Simulation summary

Crystal	Theory	Remark	Result
orthorhombic RbO(011) grown on hexagonal MoSe2(0001)	r2SCAN+rVV10	-	work of separation 0.324 J/m²; shortest distance across 3.39 Å; interface dipole -2.47 eV
cubic Au(111) grown on tetragonal ZnCN2(110)	r2SCAN+rVV10	-	shortest distance across 2.31 Å; interface dipole -0.504 eV
cubic TaN(100) grown on tetragonal HfO2(101), fit 2	r2SCAN+rVV10	-	shortest distance across 2.04 Å; interface dipole -0.338 eV
cubic Ca(111) grown on hexagonal CaIn2P2(0001), fit 3	r2SCAN+rVV10	this method failed a lab check: work of separation	work of separation 2.17 J/m²
GaAs0.6875P0.3125/Hg0.1875Zn0.1875Mg0.625S on GaAs(110)	HSE06 + spin-orbit coupling	this method failed a lab check: barrier for electrons	electron barrier from the first layer into the second -0.244 eV
Ti(0001) deposited on YOF(0001) (rhombohedral oxyfluoride structure)	r2SCAN+rVV10	-	spacing 1.23 Å
cubic Au(111) grown on orthorhombic CsS(011)	r2SCAN+rVV10	this method failed a lab check: work of separation	work of separation 0.453 J/m²
monolayer BiOBr stacked on monolayer ZrS2	r2SCAN+rVV10 with HSE06 band edges	this method failed a lab check: barrier for holes	hole barrier from the lower sheet into the upper 0.924 eV
monoclinic Cu2GeSe3(010)/orthorhombic Rb2ZnCl4(001) junction	r2SCAN+rVV10 with HSE06 band edges	-	valence offset (film less substrate) 3.10 eV; conduction offset (film less substrate) -2.38 eV
tetragonal La2O2Te(103) grown on cubic DyNiSb(110)	r2SCAN+rVV10	-	work of separation 0.982 J/m²; shortest distance across 2.21 Å; interface dipole -0.558 eV
rhombohedral RbLaO2(10-14) grown on cubic AlAs(110)	r2SCAN+rVV10	-	work of separation 0.730 J/m²; shortest distance across 1.73 Å; interface dipole -2.19 eV
cubic CoSi(110) grown on hexagonal BN(0001)	r2SCAN+rVV10	this method failed a lab check: work of separation	work of separation 0.365 J/m²
P-3m1 CaCd2As2(10-11) on P-4m2 AlInP2(100) [zincblende (110)]	r2SCAN+rVV10 with HSE06 band edges	-	valence offset (film less substrate) 0.909 eV; conduction offset (film less substrate) -0.372 eV
Im-3m Na(110) on Fm-3m NdS(100)	r2SCAN+rVV10	-	work of separation 0.474 J/m²; shortest distance across 2.88 Å; contact potential 0.629 eV
junction between NaTaO3 and KTaO3 on a (001) K0.5Ag0.5TaO3 substrate	a dielectric-dependent hybrid + spin-orbit coupling	-	hole barrier from the first layer into the second 0.00474 eV; theoretical first layer's gap 4.17 eV; theoretical second layer's gap 3.81 eV
cubic Pt(111)/hexagonal Na3As(0001)	r2SCAN+rVV10 with HSE06 band edges	this method failed a lab check: a barrier's change between two metals on one substrate	electron barrier -0.231 eV; hole barrier 0.948 eV